Crystal	Symmetry	System	Theory	Result
orthorhombic RbAuS	Cmcm	same cell size and shape as KAuS	DFT-PBEsol	average nearest-neighbor distance ⟨d_NN⟩ 2.602 Å; ⟨d_NN⟩ (Rb site, 13-fold coordination) 3.506 Å
tetragonal MgPt2In	I4/mmm	+3% (001) biaxial strain, out-of-plane dimension fixed	DFT-r2SCAN	average nearest-neighbor distance ⟨d_NN⟩ 2.862 Å; shortest bond length from Mg to its first coordination sphere 2.862 Å; longest Mg bond length in the first coordination shell 3.046 Å
BaPt3Ag2	P6/mmm	on the lattice of BaPt3Cu2	DFT-r2SCAN	average nearest-neighbor distance ⟨d_NN⟩ 2.696 Å; ⟨d_NN⟩ (Ag site, 6-fold coordination) 2.598 Å
tetragonal AgGaSiSe4	I-4	same cell size and shape as AgInSiSe4	DFT-r2SCAN	average nearest-neighbor distance ⟨d_NN⟩ 2.381 Å; ⟨d_NN⟩ (Ga site, 4-fold coordination) 2.454 Å